compound & case & method & remark & defect-induced Zr 3d core-level binding-energy shift without final-state effects, for an individual atom 2.3 Å from the defect centre [eV] & defect-induced O 1s core-level binding-energy shift without final-state effects, for an individual atom 2.4 Å from the defect centre [eV] & defect-induced Zr 3d core-level binding-energy shift without final-state effects, for an individual atom 2.5 Å from the defect centre [eV] & defect-induced O 1s core-level binding-energy shift without final-state effects, for an individual atom 2.5 Å from the defect centre [eV] & defect-induced O 1s core-level binding-energy shift without final-state effects, for an individual atom 2.6 Å from the defect centre [eV] & defect-induced O 1s core-level binding-energy shift without final-state effects, for an individual atom 2.8 Å from the defect centre [eV] \\
\hline
amorphous Al$_2$O$_3$ capped with amorphous ZrO$_2$ & O vacancy (charge +2; 3.1 Å into the amorphous ZrO2 from the interface; nearest its centre are Zr at 2.3 Å, O at 2.4 Å and Zr at 2.5 Å) in a stack & PBEsol on HSE06 geometries & atoms' shifts narrowly missed their lab check; one small model of the interface; includes a wider rearrangement of the stack & 0.70 & 0.37 & 0.30 & 0.18 & 0.39 & 0.73 \\